{"compound": "Sc2Mn2Ga2C", "space_group": "C2/m", "system": "(100) surface, 13.0 Å film", "method": "r²SCAN", "remark": "doubtful: the cells may be in different spin or electronic states, so their differences needn't come from the stated change", "net moment [μB per atom]": 0.4}
{"compound": "tetragonal Mn2CrCGe", "space_group": "No. 140", "method": "HSE", "net moment [μB per atom]": 1.5}
{"compound": "trigonal Fe2Co2PtNi", "space_group": "No. 164", "method": "r²SCAN", "net moment [μB per atom]": 1.8}
{"compound": "tetragonal Mn2FeB2(101) surface", "space_group": "No. 127", "system": "d_slab = 9.0 Å", "method": "r²SCAN", "net moment [μB per atom]": 1.4}
{"compound": "rhombohedral V2CGe(11-20) surface", "space_group": "No. 160", "system": "d_slab = 7.4 Å", "method": "r²SCAN", "net moment [μB per atom]": 0.2}
{"compound": "Sm2O3", "space_group": "P-3m1", "method": "HISS", "net moment [μB per atom]": 2.0}
{"compound": "CsRb3Gd4Se8", "space_group": "R-3m", "method": "HSE", "net moment [μB per atom]": 1.8}
{"compound": "tetragonal ScCo4Sb2(100) surface", "space_group": "No. 136", "system": "d_slab = 10.9 Å", "method": "HSEsol", "net moment [μB per atom]": 1.0}
{"compound": "orthorhombic NiCu5(010) surface", "space_group": "No. 38", "system": "d_slab = 3.8 Å", "method": "vdW-DF2", "net moment [μB per atom]": 0.1}
{"compound": "tetragonal TiCoNi6", "space_group": "No. 123", "method": "HSE", "net moment [μB per atom]": 0.6}
{"compound": "tetragonal UAsTe(100) surface", "space_group": "No. 129", "system": "d_slab = 10.2 Å", "method": "PBEsol+SOC", "net moment [μB per atom]": 0.5}
{"compound": "rhombohedral GdCuO2(11-20) surface", "space_group": "No. 166", "system": "d_slab = 7.2 Å", "method": "GGA-PBEsol", "net moment [μB per atom]": 1.8}
{"compound": "Ti3Mo2Co", "space_group": "P4/mmm", "system": "(101) surface, 11.6 Å film", "method": "optB88-vdW", "net moment [μB per atom]": 0.0}
{"compound": "tetragonal MnCuIn2", "space_group": "No. 123", "method": "BEEF-vdW", "net moment [μB per atom]": 0.8}
{"compound": "orthorhombic DyTi2In3Ga", "space_group": "No. 42", "method": "GGA-PBEsol", "net moment [μB per atom]": 0.7}
{"compound": "rhombohedral Ta2Co3Au2(0001) surface", "space_group": "No. 166", "system": "d_slab = 13.3 Å", "method": "r²SCAN", "remark": "doubtful", "net moment [μB per atom]": 0.3}
{"compound": "CrPdP", "system": "(10-10)-cut slab, ≈11-Å-thick layer", "method": "r²SCAN", "net moment [μB per atom]": 1.1}
{"compound": "tetragonal CaFe2Si2", "space_group": "No. 139", "method": "HSE", "net moment [μB per atom]": 1.0}
{"compound": "monoclinic Mn3Ga2Al2(100) surface", "space_group": "No. 12", "system": "d_slab = 4.0 Å", "method": "HSE", "net moment [μB per atom]": 1.8}
{"compound": "Cs2CuMnCl6", "space_group": "I4/mmm", "system": "(100) surface, 14.4 Å film", "method": "r²SCAN", "net moment [μB per atom]": 0.4}
{"compound": "trigonal Li2ReBr6", "space_group": "No. 162", "system": "2D form, number of layers: 2", "method": "LDA", "remark": "not the ground state", "net moment [μB per atom]": 0.3}
{"compound": "K3NiO2", "space_group": "P42/mnm", "method": "GGA-PBEsol", "net moment [μB per atom]": 0.2}
{"compound": "tetragonal EuZn2Sn2(100) surface", "space_group": "No. 129", "system": "d_slab = 9.1 Å", "method": "HISS", "net moment [μB per atom]": 1.4}
{"compound": "tetragonal Cr8Co(110) surface", "space_group": "No. 139", "system": "d_slab = 11.9 Å", "method": "r2SCAN+rVV10", "remark": "doubtful", "net moment [μB per atom]": 0.2}
{"compound": "tetragonal Co2Ni3Cu2", "space_group": "No. 107", "method": "SOGGA", "net moment [μB per atom]": 0.7}
{"compound": "hexagonal ZrFe3B2", "space_group": "No. 191", "method": "PBEsol+SOC", "net moment [μB per atom]": 0.4}
{"compound": "MgTiCuIn", "system": "(110) film, about 11 Å thick, with Ga for the outermost In", "method": "r²SCAN", "net moment [μB per atom]": 0.3}
{"compound": "monoclinic Ni3Pd2Ag3", "space_group": "No. 5", "method": "GGA-PBEsol", "net moment [μB per atom]": 0.2}
{"compound": "orthorhombic Zr6FeCo5(010) surface", "space_group": "No. 65", "system": "d_slab = 20.0 Å", "method": "GGA-PBEsol", "net moment [μB per atom]": 0.2}
{"compound": "FeSi2", "system": "(110)-cut slab, thickness ≈ 8 Å, Mn substituted for the outermost Fe", "method": "GGA-PBEsol", "remark": "doubtful", "net moment [μB per atom]": 0.3}
{"compound": "trigonal SrMnTeO6(11-20) surface", "space_group": "No. 149", "system": "d_slab = 10.2 Å", "method": "GGA-PBEsol", "net moment [μB per atom]": 0.3}
{"compound": "TaCo2Al", "space_group": "Fm-3m", "method": "HISS", "net moment [μB per atom]": 0.5, "measured": "saturation moment per atom 0.375 μB (L2_1)"}